Simulation summary

CdHg3SeTe3 (Cm)
functional: SCAN
remark: doubtful: it includes the strain energy of another functional's geometry
energy relative to the composition-weighted average of Cd4SeTe3 and Hg4SeTe3 in their Cm forms: -8.632 meV atom⁻¹